Crystal & Symmetry & Case & Method & Remark & Result \\
\hline
Al2 Co3 Si1 & P4/mmm, No. 123 & AFM, alternating (110) planes & PBEsol & - & density of states N(E) averaged over approximately E$_F$ ± 0.4 eV 0.609 states/eV per atom; largest local magnetic moment (spin contribution) 0.000 μ_B; energy relative to the ferromagnetically initialized state 10.21 meV per Co atom \\
Ag2 La5 Sn1 & I4/mcm, No. 140 & - & HSE06 & - & density of states N(E) averaged over approximately E$_F$ ± 0.4 eV 0.966 states/eV per atom \\
C7 Mo3 Si4 & R3m, No. 160 & P = 5 GPa & PBEsol & doubtful: the average over energy may be far from the value at the Fermi level itself, and can even change the other way & density of states N(E) averaged over approximately E$_F$ ± 0.4 eV 0.352 states/eV per atom \\
Hf1 Ni3 P4 Pd1 Ti2 & Pm, No. 6 & P = 4 GPa & rev-vdW-DF2 & - & density of states N(E) averaged over approximately E$_F$ ± 0.4 eV 0.370 states/eV per atom \\
Ag1 Ni4 Se8 & F$\bar{4}$3m, No. 216 & +2.4% uniaxial strain parallel to [111] & PBEsol & - & density of states N(E) averaged over approximately E$_F$ ± 0.4 eV 0.589 states/eV per atom; strain energy E$_s$ 1.922 meV/atom; σ (uniaxial, tension positive) 1.272 GPa \\
Se8 Sn2 Ta1 V1 & P$\bar{1}$, No. 2 & - & r²SCAN & - & density of states N(E) averaged over approximately E$_F$ ± 0.4 eV 0.367 states/eV per atom; spin polarization near the Fermi level 34.32 %; largest local magnetic moment (spin contribution) 1.756 μ_B \\
VPt4S6Se4 & P3m1 & - & r2SCAN+rVV10 & - & density of states N(E) averaged over approximately E$_F$ ± 0.4 eV 0.254 states/eV per atom; spin polarization near the Fermi level 55.96 %; largest local magnetic moment (spin contribution) 1.544 μ_B \\
Au3Ge & Pmmn & - & SCAN & - & density of states N(E) averaged over approximately E$_F$ ± 0.4 eV 0.263 states/eV per atom \\
Cu1 Nb1 Rh2 Ti1 & Ama2, No. 40 & - & PBEsol & - & density of states N(E) averaged over approximately E$_F$ ± 0.4 eV 0.767 states/eV per atom \\
ordered Hf$_{0.5}$Zr$_{0.5}$CuGa & P$\bar{6}$m2, No. 187 & P$\bar{6}$m2 ordering, 25% unlike pairs & rev-vdW-DF2 & - & density of states N(E) averaged over approximately E$_F$ ± 0.4 eV 0.526 states/eV per atom \\
Mg4 S1 Te5 Zn2 & P3m1, No. 156 & fixed Mg$_4$Sn$_2$STe$_5$ cell & optB88-vdW & - & density of states N(E) averaged over approximately E$_F$ ± 0.4 eV 0.215 states/eV per atom \\
NbMo3Se6Te2 & P3m1 & -0.8% biaxial strain in the (0001) plane & r2SCAN+D3(BJ) & doubtful: the average over energy may be far from the value at the Fermi level itself, and can even change the other way & density of states N(E) averaged over approximately E$_F$ ± 0.4 eV 0.264 states/eV per atom \\
Co2 Nb1 & P6$_3$/mmc, No. 194 & (0001) in-plane biaxial strain of -1.6% & r²SCAN & - & density of states N(E) averaged over approximately E$_F$ ± 0.4 eV 1.315 states/eV per atom; spin polarization near the Fermi level -9.50 %; largest local magnetic moment (spin contribution) 1.298 μ_B \\
ordered TaMo$_{0.5}$W$_{0.5}$SiC$_3$ & Cm, No. 8 & (001) in-plane biaxial strain of +2.4% & LDA+SOC & - & density of states N(E) averaged over approximately E$_F$ ± 0.4 eV 0.453 states/eV per atom \\
Ge3 Pb1 Si4 Y6 & P1, No. 1 & - & PBEsol & - & density of states N(E) averaged over approximately E$_F$ ± 0.4 eV 0.435 states/eV per atom \\
V11Mn & Immm & - & optB88-vdW & - & density of states N(E) averaged over approximately E$_F$ ± 0.4 eV 1.451 states/eV per atom \\
ordered SnZnSe$_{1.75}$Te$_{0.25}$ & P3m1, No. 156 & fixed Hg$_4$Zn$_4$Se$_7$Te cell & MS-PBEl & - & density of states N(E) averaged over approximately E$_F$ ± 0.4 eV 0.140 states/eV per atom \\
Ir1 Mn1 & P4/mmm, No. 123 & [110]–[001] shear strain: +3.6% & HSE06 & - & density of states N(E) averaged over approximately E$_F$ ± 0.4 eV 0.676 states/eV per atom; spin polarization near the Fermi level -23.08 % \\
Co1 Nb2 Ru5 Ta2 & P$\bar{1}$, No. 2 & - & HSE06 & - & density of states N(E) averaged over approximately E$_F$ ± 0.4 eV 0.315 states/eV per atom \\
Ca1 Ni2 Pb6 Pd2 & Amm2, No. 38 & - & r²SCAN & - & density of states N(E) averaged over approximately E$_F$ ± 0.4 eV 0.510 states/eV per atom \\
Al1 As1 Ba1 O8 P1 & P3m1, No. 156 & [1$\bar{1}$00]–[0001] shear strain: +1.8% & r²SCAN & - & density of states N(E) averaged over approximately E$_F$ ± 0.4 eV 0.527 states/eV per atom; strain energy E$_s$ 0.442 meV/atom; tangential stress 0.575 GPa \\
Al4 Co5 Ni1 Ti2 & I4/mmm, No. 139 & +0.5% uniaxial strain parallel to [001] & r²SCAN & - & density of states N(E) averaged over approximately E$_F$ ± 0.4 eV 0.679 states/eV per atom; strain energy E$_s$ 0.266 meV/atom; σ (uniaxial, tension positive) 0.761 GPa \\
Al1 As1 B5 P5 & P3m1, No. 156 & -1.5% uniaxial strain parallel to [11$\bar{2}$0] & r²SCAN & - & density of states N(E) averaged over approximately E$_F$ ± 0.4 eV 0.086 states/eV per atom; strain energy E$_s$ 2.986 meV/atom; σ (uniaxial, tension positive) -4.611 GPa \\
C$_{14}$H$_{10}$N$_4$Se$_4$ & P$\bar{1}$, No. 2 & P = 1 GPa & HSE06+D3(BJ) & - & density of states N(E) averaged over approximately E$_F$ ± 0.4 eV 0.109 states/eV per atom \\
Al6 Cu4 Ir1 Ni1 & P4mm, No. 99 & - & HISS & - & density of states N(E) averaged over approximately E$_F$ ± 0.4 eV 0.197 states/eV per atom \\
Al1 Pu3 & P4mm, No. 99 & - & HSE06 & - & density of states N(E) averaged over approximately E$_F$ ± 0.4 eV 0.654 states/eV per atom; largest local magnetic moment (spin contribution) 4.274 μ_B \\
Cd2 La5 Sn1 & I4/mcm, No. 140 & -3.6% biaxial strain in (001), no Poisson relaxation & r2SCAN+D3(BJ)-ATM+SOC & - & density of states N(E) averaged over approximately E$_F$ ± 0.4 eV 1.143 states/eV per atom \\
Fe1 P1 Pd1 Pt4 & P4/mmm, No. 123 & - & N12 & - & density of states N(E) averaged over approximately E$_F$ ± 0.4 eV 0.623 states/eV per atom; largest local magnetic moment (spin contribution) 3.212 μ_B \\
Co1 Fe1 Ni14 & Amm2, No. 38 & - & optPBE-vdW & - & density of states N(E) averaged over approximately E$_F$ ± 0.4 eV 1.415 states/eV per atom; spin polarization near the Fermi level -60.34 %; largest local magnetic moment (spin contribution) 2.670 μ_B \\
Ir1 Mn1 Zn4 & C2/m, No. 12 & +1.5% uniaxial strain parallel to [100] & PBEsol & - & density of states N(E) averaged over approximately E$_F$ ± 0.4 eV 0.360 states/eV per atom; largest local magnetic moment (spin contribution) 3.519 μ_B; strain energy E$_s$ 1.651 meV/atom; σ (uniaxial, tension positive) 2.613 GPa \\
Cd5 S2 Se3 Sn1 Te1 & Cm, No. 8 & [010]–[100] shear strain: +1.5% & r²SCAN & - & density of states N(E) averaged over approximately E$_F$ ± 0.4 eV 0.062 states/eV per atom; strain energy E$_s$ 0.531 meV/atom; tangential stress 0.468 GPa \\
Co6 Ir3 Mo1 Nb2 & Pmmm, No. 47 & (001) in-plane biaxial strain of -2.4% & r²SCAN & - & density of states N(E) averaged over approximately E$_F$ ± 0.4 eV 0.647 states/eV per atom; spin polarization near the Fermi level -30.58 %; largest local magnetic moment (spin contribution) 1.085 μ_B \\